First-principles data

With DFT (PBEsol), we obtain for a sheet of GeSe (-1% biaxial strain in its plane) a mean distance to the nearest neighbour of 2.505 Å, a height between the outermost atoms of 2.667 Å, a shortest distance from Ge to its first shell of neighbours of 2.505 Å and a longest distance from Ge to its first shell of neighbours of 2.664 Å.
Calculations on a two-dimensional (2D) nanosheet of SnTiSe₄ (+1% in-plane biaxial strain) with DFT (PBE) yield a mean distance to the nearest neighbour of 2.623 Å, a height between the outermost atoms of 3.123 Å, a shortest distance from Sn to its first shell of neighbours of 2.724 Å and a longest distance from Sn to its first shell of neighbours of 2.784 Å.
Calculations on MgMnTe2 (space group Cm) (+2.25% uniaxial strain along [001], other dimensions held) with DFT (PBEsol) yield a mean distance to the nearest neighbour of 2.718 Å, a shortest distance from Te to its first shell of neighbours of 2.695 Å and a longest distance from Te to its first shell of neighbours of 2.834 Å.
With r2SCAN+D3(BJ), we obtain for alpha-AgF₂ (space group #61) (-3% axial strain along [100] at fixed cross-section) a mean distance to the nearest neighbour of 2.083 Å, a shortest distance from F to its first shell of neighbours of 2.083 Å and a longest distance from F to its first shell of neighbours of 2.084 Å.
With PBE+D3(BJ), we obtain for In₂Se₂HI (space group #25) (lattice parameters set to Y₂Se₂HI values) a mean distance to the nearest neighbour of 2.518 Å and a mean distance from the In site to its first shell of neighbours of 2.215 Å.
With DFT (PBE), we obtain for a two-dimensional (2D) nanosheet of NbS₂ (lattice parameters set to VS₂ values) a mean distance to the nearest neighbour of 2.447 Å, a height between the outermost atoms of 3.229 Å and a mean distance from the Nb site to its 6 nearest neighbours of 2.447 Å.
With DFT (PBEsol), we obtain for MoZrN₂ (space group #123) (lattice parameters set to ZrHfN₂ values) a mean distance to the nearest neighbour of 2.263 Å and a mean distance from the Mo site to its 6 nearest neighbours of 2.263 Å.
With PBE+D3(BJ), we obtain for ordered MoS₀.₂₅Se₁.₇₅ (space group #8) ((100)-plane biaxial strain: +2.4%, cell clamped out of plane) a mean distance to the nearest neighbour of 2.512 Å, a shortest distance from Mo to its first shell of neighbours of 2.420 Å and a longest distance from Mo to its first shell of neighbours of 2.556 Å.